First-principles data

Q: What does RPBE + harmonic transition-state theory on rescaled rev-vdW-DF2 geometries and vibrations give for inward transport of N at the Al-terminated γ-TiAl(110) surface (indices of the four-atom cell, 1.5 N atoms/nm², from its most stable site on the surface to that up to 2.15 Å deep) (remark: not checked against measurements)?
A: The log₁₀[k(200 °C)/s⁻¹] is -4.3, the log₁₀[k(300 °C)/s⁻¹] is -1.3 and the log₁₀[k(400 °C)/s⁻¹] is 0.8.

Q: What does RPBE + harmonic transition-state theory on rescaled rev-vdW-DF2 geometries and vibrations give for inward diffusion of N at the Si-terminated hexagonal MoSi2(10-11) surface (the most weakly bound atom of an adsorbed layer of 9.8 N atoms/nm² (7 per cell), with the others left on the surface, from its most stable site up to 2.15 Å deep to that 2.15 to 4.3 Å deep) (remark: not checked against measurements; the layer reconstructs the surface, and other reconstructions may be lower; a whole plane shifted sideways, so it may depend on the slab's size)?
A: The log₁₀[k(200 °C)/s⁻¹] is -14.6, the log₁₀[k(300 °C)/s⁻¹] is -9.8 and the log₁₀[k(400 °C)/s⁻¹] is -6.4.

Q: What does RPBE + harmonic transition-state theory on rescaled rev-vdW-DF2 geometries and vibrations give for inward O transport at the ε-TaN(101̄1) surface terminated by N (O overlayer of areal density 4.8 nm⁻² (4 atoms per cell), most weakly held atom penetrating from its optimal site no more than 2.15 Å beneath the surface to its optimal site 2.15 to 4.3 Å beneath it, remainder left adsorbed) (remark: not checked against measurements; metastable, as a structure with another adatom moved lies lower; the saddle leads to a state with a displaced host atom)?
A: The log₁₀[k(200 °C)/s⁻¹] is -14.3, the log₁₀[k(300 °C)/s⁻¹] is -9.5 and the log₁₀[k(400 °C)/s⁻¹] is -6.1.